* penetration of atomic hydrogen into the silicon-terminated (021) surface of ZrSi₂, axes c < a < b, 1.6 H atoms/nm², from its most stable site up to 2.58 Å deep to that 2.58 to 5.16 Å deep, no tunneling: rev-vdW-DF2 + harmonic transition-state theory (remark: not checked against measurements) log10 of the rate constant in s⁻¹ (200 °C) 7.5, log10 of the rate constant in s⁻¹ (300 °C) 8.5, log10 of the rate constant in s⁻¹ (400 °C) 9.2
* F diffusion away from the bulk at the Si-terminated PtSi(011) surface, axes b < a < c, the most weakly bound atom of an adsorbed layer of 5.1 F atoms/nm² (4 per cell), with the others left on the surface, from its most stable site 2.37 to 4.73 Å deep to that up to 2.37 Å deep: RPBE + harmonic transition-state theory on rescaled rev-vdW-DF2 geometries and vibrations (remark: not checked against measurements) log10 of the rate constant in s⁻¹ (200 °C) -1.3, log10 of the rate constant in s⁻¹ (300 °C) 1.1, log10 of the rate constant in s⁻¹ (400 °C) 2.9
* migration of the B atom deeper into Rh at its (110) surface, 1.6 B atoms/nm², from its most stable site on the surface to that up to 2.15 Å deep: rev-vdW-DF2 + harmonic transition-state theory (remark: not checked against measurements) log10 of the rate constant in s⁻¹ (200 °C) 6.1, log10 of the rate constant in s⁻¹ (300 °C) 7.3, log10 of the rate constant in s⁻¹ (400 °C) 8.1
* H out-diffusion at the Mo/Si-terminated (110) face of tetragonal MoSi₂, the most weakly bound atom of an adsorbed layer of 9.3 H atoms/nm² (5 per cell), with the others left on the surface, from its most stable site up to 2.15 Å deep to that on the surface, no tunneling: RPBE + harmonic transition-state theory on rescaled rev-vdW-DF2 geometries and vibrations (remark: not checked against measurements) log10 of the rate constant in s⁻¹ (200 °C) 11.1, log10 of the rate constant in s⁻¹ (300 °C) 11.5, log10 of the rate constant in s⁻¹ (400 °C) 11.8
* H out-diffusion at the Mo(111) surface, 1.9 H atoms/nm², from its most stable site 2.15 to 4.3 Å deep to that up to 2.15 Å deep, no tunneling: rev-vdW-DF2 + harmonic transition-state theory (remark: this method missed its lab check) log10 of the rate constant in s⁻¹ (200 °C) 10.8, log10 of the rate constant in s⁻¹ (300 °C) 11.2, log10 of the rate constant in s⁻¹ (400 °C) 11.6
* inward transport of H at the Al-terminated γ-TiAl(110) surface, indices of the four-atom cell, the most weakly bound atom of an adsorbed layer of 10.2 H atoms/nm² (7 per cell), with the others left on the surface, from its most stable site on the surface to that up to 2.15 Å deep, no tunneling: rev-vdW-DF2 + harmonic transition-state theory (remark: not checked against measurements; rough, as the saddle is mainly a motion of other atoms) log10 of the rate constant in s⁻¹ (200 °C) 2.3, log10 of the rate constant in s⁻¹ (300 °C) 4.2, log10 of the rate constant in s⁻¹ (400 °C) 5.5
* inward diffusion of B at the W(110) surface, 1.8 B atoms/nm², from its most stable site up to 2.15 Å deep to that 2.15 to 4.3 Å deep: rev-vdW-DF2 + harmonic transition-state theory (remark: not checked against measurements) log10 of the rate constant in s⁻¹ (200 °C) -14.5, log10 of the rate constant in s⁻¹ (300 °C) -9.7, log10 of the rate constant in s⁻¹ (400 °C) -6.3